{"formula": "CdHgS2", "sg": "Cmmm", "xc": "Stillinger-Weber (force field)", "energy of mixing from HgS and CdS in the P42/mnm structure [meV/atom]": -0.240}
{"formula": "CdHg3S4", "sg": "Amm2", "xc": "Stillinger-Weber (force field)", "energy of mixing from HgS and CdS in the P42/mnm structure [meV/atom]": -0.605}